First-principles data

[LDA] L12 Pt3Co, substitutional Bi on the Pt site, 1 in every 24 substituted: density of states within about 0.4 eV of the Fermi level = 1.372 states/eV per atom, spin polarisation near the Fermi level = -44.56 %, net spin moment of the cell = 19.64 μB, largest spin moment on one atom = 1.757 μB
[PBEsol] Sn4Ge3Si3 (Imm2), substitutional As on the Sn site (site 2 of 4), dopant: As, 25%: density of states within about 0.4 eV of the Fermi level = 0.247 states/eV per atom
[r2SCAN] CuAu2Pd5 (Pbam), substitutional Li on the Pd site (site 3 of 3), 1 in every 20 substituted: density of states within about 0.4 eV of the Fermi level = 0.902 states/eV per atom
[r2SCAN+rVV10] Ga4PdPt3Y2 (C222), substitutional Al on the Ga site (site 2 of 3), 1 in every 12 substituted: density of states within about 0.4 eV of the Fermi level = 0.505 states/eV per atom
[HSE12s] RuPd3La2Ge4 (P-4m2), neutral vacancy on the Ge sublattice (site 1 of 3), supercell of 30 atoms: density of states within about 0.4 eV of the Fermi level = 0.392 states/eV per atom
[HSE06] Ta4Ti (R-3m): density of states within about 0.4 eV of the Fermi level = 1.157 states/eV per atom
[r2SCAN] Ca2PtGe2 (C2/m), neutral Pt vacancy, 30-atom cell: density of states within about 0.4 eV of the Fermi level = 0.399 states/eV per atom
[PBEsol] Al2In2NAs3 (Pmm2): density of states within about 0.4 eV of the Fermi level = 0.067 states/eV per atom